First-principles data

r²SCAN+rVV10 predicts that the band of the Hf-O stretch of OH bonded to Hf (the 3rd highest in wavenumber of 3 such; 2 modes per cell) at the reacting site before the step Hf-O-H* + HfCl4 → Hf-O-HfCl3* + HCl (earlier: HfCl4 binds at O-H and loses Cl as HCl, then H2O replaces the grafted group's Cl with OH, releasing HCl (three times)) on α-cristobalite SiO2(101) slab bearing 4.9 single silanols (≡Si-OH) per square nanometer of surface (cell area 1.6 nm²) (remark: such values missed their lab check in r2SCAN+rVV10) has an intensity-weighted harmonic frequency ΣI_iω_i/ΣI_i of 546 1/cm and a harmonic frequency with H replaced by D of 496 1/cm.